With PBEsol ΔSCF on r²SCAN+rVV10 geometries, we obtain for an N atom (bonded to 2 C and Al) of intact adsorbed Al(NMe2)3 on HfO₂ (amorphous, 6.7 surface OH per nm²) (0.84 nm⁻² coverage) (remark: its lab check passed, but had no case like this; one small patch, and a learned potential made the glass; at best metastable, as a reacted form is lower) a core-level N 1s binding energy (from the vacuum level of the adsorbate-free surface, calibrated to one measured line) of 402.55 eV.